DFT results

## VMgP$_{4}$O$_{12}$ (C2/c)
r2SCAN+U results
magnetisation: 0.16 T

## Pd$_{9}$Co$_{4}$Ti$_{11}$ (Cmmm)
r2SCAN results
magnetisation: 0.075 T
spin polarisation at Fermi level: 6 %

## Mg$_{3}$Sc$_{4}$Th (P4/mmm)
r2SCAN results
magnetisation: 0.013 T
spin polarisation at Fermi level: 8 %

## PuNpCsCl$_{6}$ (P-31c)
r2SCAN+U results
magnetisation: 0.33 T

## V4FeRh4 (I4/mmm)
r2SCAN results
magnetisation: 0.074 T
spin polarisation at Fermi level: 60 %

## C$_{9}$H$_{13}$ClCuN$_{2}$O$_{3}$ (P2$_{1}$)
r2SCAN+rVV10 results
magnetisation: 0.043 T

## tetragonal Sr₂FeHfO₆ (P4/mmm)
r2SCAN+U results
magnetisation: 0.36 T
spin polarisation at Fermi level: 100 %

## TiV$_{3}$P$_{6}$O$_{24}$ (R3)
r2SCAN+U results
magnetisation: 0.027 T

## TaCrScO$_{6}$ (P4$_{2}$nm)
r2SCAN+U results
magnetisation: 0.23 T

## Ga$_{4}$Fe$_{3}$Zr$_{2}$ (Fmmm)
r2SCAN results
magnetisation: 0.44 T
spin polarisation at Fermi level: 35 %

## Fr2Am3O6 (C2/m)
r2SCAN results
magnetisation: 0.83 T
spin polarisation at Fermi level: 100 %

## NiCo$_{2}$Hf (P4/mmm)
r2SCAN results
magnetisation: 0.42 T
spin polarisation at Fermi level: -89 %